Computed values

crystal	symmetry	system	experiment	functional	remark	result
In3Al5PAs7	Cm	neutral Al-on-As antisite (site 7 of 7), 48-atom cell	-	LDA	doubtful: the moment doesn't fit the electron count, so bands are partly filled on this k-mesh	total spin magnetic moment of the cell 1.55 Bohr magnetons; maximum site-projected spin moment 0.509 Bohr magnetons
monoclinic KAlS₂	#5	Sn incorporated on the Al sublattice (Sn_Al) (site 2 of 2), 1/8 substitution	-	HLE16	-	total spin magnetic moment of the cell 1.013 Bohr magnetons; maximum site-projected spin moment 0.272 Bohr magnetons
cubic Hf₂MoPd	#225	neutral antisite Hf on the Mo sublattice (Hf_Mo), simulation box of 32 atoms	-	AM05	-	density of states N(E) averaged over approximately E_F ± 0.4 eV 0.648 states/eV per atom
tetragonal Au₅SiSb	#123	neutral Sb vacancy (V_Sb), 28-atom supercell, elemental reference states	-	WC	doubtful: it includes the strain energy of another functional's geometry	ΔE_f 1.18 eV
AlH3	Cmcm	Ge substituting for Al (site 1 of 2), 1 in 18	-	PBEsol	-	ΔE_sub 2.51 eV
tetragonal PdTeI	#131	Br incorporated on the Te sublattice (Br_Te), 1/8 substitution	-	r²SCAN	-	lattice parameter a 7.963 Å; c 5.694 Å; average of the 4 shortest interatomic distances from the doping site 2.828 Å; relative change in mean atomic volume -0.486 %
orthorhombic V₂RhPt₅	#55	Pd incorporated on the Pt sublattice (Pd_Pt) (site 1 of 3), 1/20 substitution	-	r²SCAN	doubtful	lattice parameter a 5.494 Å; b 11.00 Å; c 3.857 Å; average of the 12 shortest interatomic distances from the doping site 2.744 Å; relative change in mean atomic volume -0.069 %
monoclinic Y₃Sc₅N₈	#6	-	-	r²SCAN	-	lattice parameter a 5.703 Å; b 3.291 Å; c 10.91 Å
tetragonal Hg₂Zn₅Te₇	#119	neutral antisite Te on the Zn sublattice (Te_Zn) (site 2 of 3), 28-atom supercell, elemental reference states	-	optB88-vdW	doubtful: it includes the strain energy of another functional's geometry	ΔE_f 2.78 eV
Sr3IrN3	P63/m	(0001) surface, 13.1 Å film	-	SG4	doubtful: it includes the strain energy of another functional's geometry	E_surf 0.67 J/m²
hexagonal KYO₂(112̄0) slab	#194	8.6 Å thick layer	-	PET-OMat-S+D3(BJ) (machine-learned potential)	-	E_surf 1.30 J/m²
orthorhombic Mn₅Al(100) slab	#65	3.9 Å thick layer	-	HSEsol	-	calculated bandgap energy 0.00 eV
cubic ZrFeRhGa	#216	-	-	MACE-MPA-0 (machine-learned potential)	-	lowest Γ-point phonon frequency excluding acoustic modes (imaginary reported as negative) 156.4 1/cm
tetragonal PbTe₃	#129	-	-	r2SCAN+rVV10	doubtful: it includes the strain energy of another functional's geometry	E_form -0.16 eV atom⁻¹
RbSb2Se4	P-1	(001) surface, 9.3 Å film	-	r²SCAN	-	E_surf 0.18 J/m²
hexagonal Sc₄CuC₂Sb	#187	neutral C vacancy (V_C), 32-atom supercell, elemental reference states	-	r²SCAN	-	ΔE_f 1.99 eV
trigonal SrRhO₆At	#149	neutral H interstitial (Hᵢ), simulation box of 27 atoms	-	BEEF-vdW	-	total spin magnetic moment of the cell 1 Bohr magnetons; maximum site-projected spin moment 0.319 Bohr magnetons
CsRbTlSb	Imm2	(100) surface, 9.2 Å film	-	HISS	-	calculated min. direct gap 0.859 eV
hexagonal W₃VSe₈	#187	I incorporated on the Se sublattice (I_Se) (site 3 of 4), 1/24 substitution	-	rev-vdW-DF2	-	ΔE_sub 1.28 eV
tetragonal LuCr₄Al₈	#139	neutral antisite Cr on the Al sublattice (Cr_Al) (14-fold site), 26-atom supercell, elemental reference states	-	PBEsol	-	ΔE_f 1.07 eV
AsSe₂	-	atomically thin sheet	-	PBEsol	-	electron affinity (EA) 4.15 eV
tetragonal Pb₄MgS₃Se₂	#107	-	-	r2SCANh	-	calculated bandgap energy 1.55 eV
2H-molybdenum(IV) selenide	#194	-	band gap 1.1 eV (layer-type)	HSE06+D3(BJ)	-	calculated largest eigenvalue gap in the neighborhood of the Fermi level 1.352 eV; calculated highest occupied to lowest unoccupied eigenvalue gap 1.352 eV
trigonal SrCaZn₂Sn₂	#156	Ba incorporated on the Sr sublattice (Ba_Sr), 1/4 substitution	-	PBEsol	-	density of states N(E) averaged over approximately E_F ± 0.4 eV 0.207 states/eV per atom
cubic Si₈C₇Ge	#216	neutral C vacancy (V_C) (site 2 of 2), simulation box of 64 atoms	-	PBEsol	doubtful	total spin magnetic moment of the cell 0.241 Bohr magnetons; maximum site-projected spin moment 0.010 Bohr magnetons
monoclinic ordered Cd₀.₆Zn₀.₄S	#8	In incorporated on the Cd sublattice (In_Cd) (site 2 of 3), 1/9 substitution	-	r²SCAN	-	calculated largest eigenvalue gap in the neighborhood of the Fermi level 1.472 eV; calculated highest occupied to lowest unoccupied eigenvalue gap 0.000 eV
IrSF	P3m1	sheet, 4 layers	-	HISS	doubtful	E_vac − E_VBM 4.91 eV
trigonal In₂Ga₄PAs₅	#156	-	-	MACE-MPA-0 (machine-learned potential)	-	bulk modulus B_0 59 GPa
C15 PuAl₂	-	neutral antisite Al on the Pu sublattice (Al_Pu), simulation box of 24 atoms	-	r²SCAN	doubtful: the moment doesn't fit the electron count, so bands are partly filled on this k-mesh	total spin magnetic moment of the cell 6.47 Bohr magnetons; maximum site-projected spin moment 5.148 Bohr magnetons
rhombohedral Sc₂Te₃ (scandium sesquitelluride)	#148	(112̄0) facet, 7.0 Å thick layer	-	HSEsol	-	calculated min. direct gap 1.823 eV
SrCuCrS3	P21/m	neutral Cu interstitial, 24-atom cell, from the pure elements	-	r2SCAN+rVV10	-	ΔE_f 1.62 eV
TaRh7	Fm-3m	neutral Ta-on-Rh antisite (next to 12 Rh), 32-atom cell, Rh-rich	-	PBEsol	-	ΔE_f 0.06 eV